Computed values

TlTaSe₃ in No. 62 by HSE06+D3 → net spin moment 0.00 μ_B/atom
D019 trititanium aluminide(0001) by RPBE (remark: on (0001), with the saddle 0.28 eV below the gas) → DFT-RPBE H₂O dissociation barrier starting from the gas-phase molecule 0.00 eV
ordered CdSnSb₀.₅P₁.₅(111) in No. 5 by r2SCAN+rVV10 → surface energy γ 0.68 J/m2
Hf₂Ge(312) in No. 140 by DFT (PBEsol) → surface energy γ 2.22 J/m2
Mg8AuBe7Si16P32 in I-4 by DFT (r2SCAN) → average volume per atom 18.9 Å^3/atom
wurtz-stannite Cu₂CdSiSe₄, temperature: 300 by r2SCAN+rVV10 → κL along c at 300 K (r2SCAN-BTE) 3.18 W/mK
ordered CdSiAs₀.₅P₁.₅ in No. 5 by r2SCAN+rVV10 → average volume per atom 21.6 Å^3/atom
ZrSnTe₄ in No. 36 by hybrid DFT (HSE06) → theoretical direct gap Eg^dir 0.70 eV
NbRuB(201) in No. 51 by DFT (r2SCAN) (remark: on (201), with the saddle 0.95 eV below the gas) → kinetic barrier to dissociative adsorption of H₂O gas with the r2SCAN meta-GGA 0.00 eV
NaGeTaO₅ in No. 15 by DFT (r2SCAN) → shear modulus μ 53 GPa, modulus of elasticity in tension 133 GPa
Ba2IrO5 in Pnma, neutral O vacancy by DFT (r2SCAN) → change in total cell magnetization due to one vacancy 0.00 μ_B
EuHfN₂ in No. 166 by DFT (r2SCAN) → mass density 10.91 g cm⁻³, signed distance to the hull of all other phases (positive above) -64 meV atom⁻¹, crystal binding energy relative to isolated atoms 6.29 eV atom⁻¹, density of states at the Fermi level 0.56 per eV per atom
mullite-type Bi₂Ga₄O₉ by HSE06 with spin-orbit coupling where it matters, at 300 K → n-type DOS effective mass md* at the HSE06 level 0.78 mₑ
Y₄SnN₃ in No. 194 by DFT (r2SCAN) → mass density 6.08 g cm⁻³, signed distance to the hull of all other phases (positive above) 35 meV atom⁻¹, crystal binding energy relative to isolated atoms 5.91 eV atom⁻¹, density of states at the Fermi level 0.16 per eV per atom
Li₁₂Cd₆In(325̄1) in No. 148 by DFT (r2SCAN) → surface energy γ 0.66 J/m2
ordered Mg₀.₅Hg₀.₂₅Zn₀.₂₅Se in No. 121 by G0W0 with spin-orbit coupling → theoretical VBM–CBM gap 2.44 eV
Sc₂CO in No. 166 by r2SCAN+rVV10 → net spin moment 0.00 μ_B/atom
Sc₂SiTe in No. 166 by r2SCAN+rVV10 → shear modulus μ 45 GPa, modulus of elasticity in tension 113 GPa
Cu₃Sn₄ in No. 12 by DFT (r2SCAN) → bulk modulus 80 GPa
Ho3AlN in Pm-3m by DFT (r2SCAN) → average volume per atom 21.0 Å^3/atom
MnSn₂O₆ in No. 60 by hybrid DFT (HSE06) → ΔHf -1.62 eV atom⁻¹
Sr₈MgMn₁₅Sb₁₆ in No. 8 by r2SCAN+rVV10 → mass density 5.19 g cm⁻³, signed distance to the hull of all other phases (positive above) 3 meV atom⁻¹, crystal binding energy relative to isolated atoms 3.53 eV atom⁻¹
ScTiN₂ in No. 141 by DFT (r2SCAN) → average volume per atom 10.3 Å^3/atom
Be2SnGeP4 in I-4, Mn on Ge's site by r2SCAN, against HSE06's band edges → donor level below the CBM 1.47 eV, energy of the defect's acceptor level (E_VBM = 0) 0.55 eV, ionization energy of the deepest defect level, measured from the nearer band edge 0.55 eV
Ta₂S(001) in No. 57, sites: 1 by RPA, on RPBE's structures → hydrogen adsorption energy in the random phase approximation -0.94 eV
HfZr₂(213̄0) in No. 191 by DFT (r2SCAN) → WF 3.80 eV
inverse spinel nickel ferrite(110) in No. 74 by DFT (r2SCAN) → ionization energy 4.96 eV
LiSc₃O₄ in No. 139 by r2SCAN+rVV10 → average volume per atom 10.3 Å^3/atom
Ag₈Zn₂Ga(112) in No. 12 by DFT (r2SCAN) → surface energy γ 0.91 J/m2
Ag₂CuAsSe₄(211) in No. 121 by r2SCAN+rVV10 → surface energy γ 0.39 J/m2
BaAlBO4 in P21/c by hybrid DFT (HSE06) → theoretical direct gap Eg^dir 5.72 eV, theoretical band gap including spin-orbit coupling 5.68 eV
Lu₃ScS₆ in No. 146 by DFT (r2SCAN) → mass density 5.49 g cm⁻³, signed distance to the hull of all other phases (positive above) 25 meV atom⁻¹, crystal binding energy relative to isolated atoms 5.74 eV atom⁻¹